DFT results

## tetragonal MoB
r2SCAN results
shear modulus G: 218 GPa
Young's modulus (Y): 534 GPa
expt.: Young's modulus 345 GPa (α, 298 K)

## ReBeN3 (C2/m, #12)
r2SCAN results
shear modulus G: 14 GPa
Young's modulus (Y): 39 GPa

## AgCoSe2O6 (R3, #146)
r2SCAN+U results
shear modulus G: 24 GPa
Young's modulus (Y): 59 GPa

## WMo6Re2C9 (P-6m2)
r2SCAN results
shear modulus G: 281.1 GPa
Young's modulus (Y): 678 GPa

## BiZr2S (R-3m, #166)
r2SCAN results
shear modulus G: 49 GPa
Young's modulus (Y): 127 GPa

## Fe9Mn3O16 (Cm, #8)
r2SCAN+U results
shear modulus G: 64 GPa
Young's modulus (Y): 171 GPa

## LiSiBO4 (R3, #146)
r2SCAN results
shear modulus G: 80 GPa
Young's modulus (Y): 200 GPa

## Al5Gd3O12 garnet
r2SCAN results
shear modulus G: 109 GPa
Young's modulus (Y): 273 GPa

## Be2B6O11 (P-1, #2)
r2SCAN results
shear modulus G: 170 GPa
Young's modulus (Y): 419 GPa

## Sn3Rh3Fe2Ti3 (Imm2, #44)
r2SCAN results
shear modulus G: 62 GPa
Young's modulus (Y): 164 GPa

## NbMoO4 (I41md)
r2SCAN+U results
shear modulus G: 82 GPa
Young's modulus (Y): 219 GPa

## Co3Nb5 (Im-3m, #229)
r2SCAN results
shear modulus G: 77 GPa
Young's modulus (Y): 202 GPa

## SrI2Br4 (I41/a)
r2SCAN+rVV10 results
shear modulus G: 9 GPa
Young's modulus (Y): 24 GPa

## Al8FeMo2 (C2/m, #12)
r2SCAN results
shear modulus G: 97 GPa
Young's modulus (Y): 237 GPa

## HgLiAs (Pnma, #62)
r2SCAN+rVV10 results
shear modulus G: 22 GPa
Young's modulus (Y): 56 GPa

## In4As3P (P-43m, #215)
r2SCAN+rVV10 results
shear modulus G: 30 GPa
Young's modulus (Y): 77 GPa